{"compound": "clean copper (111) versus OH-terminated amorphous TiO2 (4.1 OH/nm²)", "system": "initial uptake of HfCl4 after the inhibitor butylphosphonic acid (100 Pa; a layer with a one-molecule gap in each cell wherever it stays), precursor partial pressure 10 Pa", "method": "transition-state theory on rev-vdW-DF2//r2SCAN+rVV10 (no better than guessing on published processes)", "remark": "this method missed its lab check on sticking probabilities; first steps on ideal surfaces, not a film's selectivity; one patch of a glass that a learned potential made; this approach missed its lab check on selectivity; uptake on Cu(111) is rough; uptake on TiO2 may be too high", "log10 of the uptake rate on Cu(111) over that on TiO2 (150 °C)": -13.9, "log10 of the uptake rate on Cu(111) over that on TiO2 (250 °C)": -12.1}
{"compound": "reactant complex of the gas-phase ligand exchange MoH2Cp2 + AlCl3 → MoH2CpCl + AlCpCl2", "system": "multiplicity = 1", "method": "ωB97M-V//ωB97X-D3(BJ)", "remark": "not checked against measurements", "enthalpy at 298 K relative to the separated reactants [kJ/mol]": -145.0}